First-principles data

Within DFT (r2SCAN), IrCa₂K₃O₆ (C2/m, #12) is found to have a nearest-neighbour bond length d(Ir–O) of 1.96 angstrom, a nearest-neighbour bond length d(Ca–O) of 2.33 angstrom and a nearest-neighbour bond length d(K–O) of 2.63 angstrom. Within r2SCAN+U, Mn₆Mg₄KO₁₅ (Im3̄m, #229) is found to have a nearest-neighbour bond length d(Mn–O) of 1.92 angstrom, a nearest-neighbour bond length d(Mg–O) of 2.08 angstrom and a nearest-neighbour bond length d(K–O) of 3.15 angstrom. Within DFT (r2SCAN), AlCu₂Pt₅ (Pbam, #55) is found to have a nearest-neighbour bond length d(Pt–Al) of 2.57 angstrom and a nearest-neighbour bond length d(Pt–Cu) of 2.64 angstrom. Within DFT (r2SCAN), GaScLa₂ (P2₁/m, #11) is found to have a nearest-neighbour bond length d(Sc–Ga) of 2.91 angstrom and a nearest-neighbour bond length d(La–Ga) of 3.13 angstrom. Within DFT (r2SCAN), PbDy₃C (Pm3̄m, #221) is found to have a nearest-neighbour bond length d(Dy–C) of 2.45 angstrom and a nearest-neighbour bond length d(Dy–Pb) of 3.46 angstrom. C₁₆H₆O₁₀Ti₂ (I4₁22, #98) was studied in r2SCAN+rVV10, where its nearest-neighbour bond length d(H–C) equals 1.08 angstrom, its nearest-neighbour bond length d(C–O) equals 1.25 angstrom, its minimum C–C interatomic distance equals 1.39 angstrom and its nearest-neighbour bond length d(Ti–O) equals 1.83 angstrom. Nd₃LiSiS₇ (P6₃, #173) was studied in DFT (r2SCAN), where its nearest-neighbour bond length d(Si–S) equals 2.09 angstrom, its nearest-neighbour bond length d(Li–S) equals 2.60 angstrom and its nearest-neighbour bond length d(Nd–S) equals 2.84 angstrom. Within r2SCAN+rVV10, C7H5N3O (P21/c) is found to have a nearest-neighbour bond length d(H–O) of 1.05 angstrom, a nearest-neighbour bond length d(C–H) of 1.08 angstrom, a nearest-neighbour bond length d(C–N) of 1.16 angstrom and a minimum C–C interatomic distance of 1.38 angstrom. Within DFT (r2SCAN), Zr₃Se₄ (Cmmm, #65) is found to have a nearest-neighbour bond length d(Zr–Se) of 2.66 angstrom. Ti8In4BN3 (P-3m1) was studied in DFT (r2SCAN), where its nearest-neighbour bond length d(Ti–N) equals 2.10 angstrom, its nearest-neighbour bond length d(Ti–B) equals 2.16 angstrom and its nearest-neighbour bond length d(Ti–In) equals 2.98 angstrom. RbKMo2N4 (I-4) was studied in DFT (r2SCAN), where its nearest-neighbour bond length d(Mo–N) equals 1.88 angstrom, its nearest-neighbour bond length d(K–N) equals 3.05 angstrom and its nearest-neighbour bond length d(Rb–N) equals 3.07 angstrom. Within r2SCAN+U, Ba2Co2PaO6 (R-3m) is found to have a nearest-neighbour bond length d(Co–O) of 1.91 angstrom, a nearest-neighbour bond length d(Pa–O) of 2.17 angstrom and a nearest-neighbour bond length d(Ba–O) of 2.82 angstrom. TiNi12Ga3 (P4/mmm) was studied in DFT (r2SCAN), where its nearest-neighbour bond length d(Ni–Ga) equals 2.49 angstrom, its minimum Ni–Ni interatomic distance equals 2.50 angstrom and its nearest-neighbour bond length d(Ti–Ni) equals 2.51 angstrom. Sr5Cr3F19 (P1) was studied in r2SCAN+U, where its nearest-neighbour bond length d(Cr–F) equals 1.84 angstrom and its nearest-neighbour bond length d(Sr–F) equals 2.32 angstrom. Within DFT (r2SCAN), ZrHf₅N₆ (C2/m, #12) is found to have a nearest-neighbour bond length d(Hf–N) of 2.23 angstrom and a nearest-neighbour bond length d(Zr–N) of 2.31 angstrom. U₃Rb₄Si₄O₁₇ (C2/m, #12) was studied in r2SCAN+U, where its nearest-neighbour bond length d(Si–O) equals 1.62 angstrom, its nearest-neighbour bond length d(U–O) equals 2.01 angstrom and its nearest-neighbour bond length d(Rb–O) equals 2.98 angstrom. Na3Ba2SrAs2P (Amm2) was studied in r2SCAN+rVV10, where its nearest-neighbour bond length d(Na–P) equals 2.98 angstrom, its nearest-neighbour bond length d(Na–As) equals 3.04 angstrom, its nearest-neighbour bond length d(Sr–P) equals 3.18 angstrom and its nearest-neighbour bond length d(Ba–P) equals 3.29 angstrom. Within DFT (r2SCAN), AuPtMg₂ (P4/mmm, #123) is found to have a nearest-neighbour bond length d(Mg–Au) of 2.78 angstrom and a nearest-neighbour bond length d(Mg–Pt) of 2.78 angstrom. Sr3IrZn (Pmmn) was studied in DFT (r2SCAN), where its nearest-neighbour bond length d(Ir–Zn) equals 2.46 angstrom and its nearest-neighbour bond length d(Sr–Ir) equals 3.11 angstrom. Within r2SCAN+rVV10, SnAu₃Sb₃ (P1̄, #2) is found to have a nearest-neighbour bond length d(Au–Sb) of 2.71 angstrom and a nearest-neighbour bond length d(Au–Sn) of 2.78 angstrom. Ga₂Ir₄FeMg (P4/mmm, #123) was studied in DFT (r2SCAN), where its nearest-neighbour bond length d(Fe–Ir) equals 2.59 angstrom, its nearest-neighbour bond length d(Ir–Ga) equals 2.59 angstrom and its nearest-neighbour bond length d(Mg–Ir) equals 2.64 angstrom. RbKMoS4 (P21/m) was studied in r2SCAN+rVV10, where its nearest-neighbour bond length d(Mo–S) equals 2.18 angstrom, its nearest-neighbour bond length d(K–S) equals 3.17 angstrom and its nearest-neighbour bond length d(Rb–S) equals 3.40 angstrom. Within r2SCAN+rVV10, Tc₂KO₂F₉ (P2/c, #13) is found to have a nearest-neighbour bond length d(Tc–O) of 1.63 angstrom, a nearest-neighbour bond length d(Tc–F) of 1.86 angstrom and a nearest-neighbour bond length d(K–F) of 2.74 angstrom. Ga₅ZnY (P4/mmm, #123) was studied in DFT (r2SCAN), where its nearest-neighbour bond length d(Zn–Ga) equals 2.60 angstrom, its minimum Ga–Ga interatomic distance equals 2.70 angstrom and its nearest-neighbour bond length d(Y–Ga) equals 2.99 angstrom. Pt₂Zr₁₃ (P1̄, #2) was studied in DFT (r2SCAN), where its nearest-neighbour bond length d(Zr–Pt) equals 2.72 angstrom and its minimum Zr–Zr interatomic distance equals 2.90 angstrom. Within r2SCAN+U, NpIn₃Br₇ (Cm, #8) is found to have a nearest-neighbour bond length d(Np–Br) of 2.77 angstrom and a nearest-neighbour bond length d(In–Br) of 2.98 angstrom. Pu₂H₂IBr₃ (P3m1, #156) was studied in r2SCAN+rVV10, where its nearest-neighbour bond length d(Pu–H) equals 2.29 angstrom, its nearest-neighbour bond length d(H–Br) equals 2.98 angstrom, its nearest-neighbour bond length d(Pu–Br) equals 2.99 angstrom and its nearest-neighbour bond length d(H–I) equals 3.14 angstrom. Ga₂IrCo (P4/mmm, #123) was studied in DFT (r2SCAN), where its nearest-neighbour bond length d(Co–Ga) equals 2.57 angstrom and its nearest-neighbour bond length d(Ir–Ga) equals 2.57 angstrom. Within DFT (r2SCAN), CoFeHfSc (P4mm, #99) is found to have a nearest-neighbour bond length d(Hf–Fe) of 2.67 angstrom, a nearest-neighbour bond length d(Hf–Co) of 2.70 angstrom and a nearest-neighbour bond length d(Sc–Fe) of 2.74 angstrom. BaSr4Au2 (P21/m) was studied in DFT (r2SCAN), where its nearest-neighbour bond length d(Sr–Au) equals 3.08 angstrom and its nearest-neighbour bond length d(Ba–Au) equals 3.22 angstrom. Within DFT (r2SCAN), Sc4AuC2S (P-6m2) is found to have a nearest-neighbour bond length d(Sc–C) of 2.30 angstrom, a nearest-neighbour bond length d(Sc–S) of 2.65 angstrom and a nearest-neighbour bond length d(Sc–Au) of 2.91 angstrom. Within r2SCAN+U+rVV10, Rb2MoCl6 (R-3m) is found to have a nearest-neighbour bond length d(Mo–Cl) of 2.40 angstrom and a nearest-neighbour bond length d(Rb–Cl) of 3.50 angstrom.